MgScS₂ (R3̄m, no. 166); PET-MAD-S 1.6 (machine-learned potential); VRH shear modulus G 52.75 GPa; Hill-averaged Young's modulus 133.3 GPa; second-order elastic constant C11 159.4 GPa; second-order elastic constant C12 52.15 GPa; second-order elastic constant C13 67.24 GPa; second-order elastic constant C33 151.6 GPa
Ca3Sc2HfAs6 (C2/m), (010) surface, 17.7 Å film; PBEsol; DOS near E_F (about ±0.2 eV) 0.228 states/eV per atom
VSiO₃ (C2/c, no. 15); PBEsol (remark: not the ground state); total magnetic moment per atom 0.60 Bohr magnetons per atom
ZrMo₂O₈ (C2/m, no. 12), substitutional hafnium impurity at the zirconium site, 1 in 4; HSE06 (remark: doubtful: the cells may differ in a second way, such as a distortion that only some of them made, so their differences needn't come from the stated change); theoretical maximum gap around the Fermi energy 4.648 eV; theoretical E_LUMO − E_HOMO 4.648 eV
ε-In₂S₃, (112̄0) surface, 9.9 Å film; PBEsol; surface energy per unit area 0.55 J m-2
Y₂Ni₃Cu (P6₃/mmc, no. 194); N12; DOS near E_F (about ±0.4 eV) 0.589 states/eV per atom
Pd₂Ga₂Al, film with its surfaces parallel to the (101̄0) planes, about 11 Å thick (on the ordered crystal's own axes), with Sn for the outermost Ga; HSEsol; theoretical energy band gap 0.00 eV
BaZrO₃ (I4/mcm, no. 140); rigid-ion Morse (force field) (remark: doubtful); compression modulus 181 GPa
CaSc₂In₉ (P4/mmm, no. 123), neutral interstitial calcium, 24-atom cell; r2SCAN; DOS near E_F (about ±0.4 eV) 0.430 states/eV per atom
BeCd₃TeSe₃ (R3m, no. 160); PBEsol; hole conductivity effective mass (directional harmonic mean) 0.281 m0; VRH shear modulus G 19.48 GPa; Hill-averaged Young's modulus 52.16 GPa; highest Gamma-point phonon wavenumber of the calculated cell 426.6 cm^-1; energy relative to the composition-weighted average of BeCd₃Se₄ and BeCd₃Te₄ in their P4̄3m forms 12.34 meV atom⁻¹; Voigt-Reuss-Hill Poisson ratio ν_VRH 0.339
MnCo3Fe6Ni6 (I4mm); MACE-MPA-0 (machine-learned potential); compression modulus 155 GPa
HfTi3P2 (I4mm), (100) surface, 3.6 Å film; r2SCAN; average nearest-neighbor distance 2.497 Å; separation of the film's two opposite outermost atomic planes 2.165 Å; shortest interatomic distance d_min 2.379 Å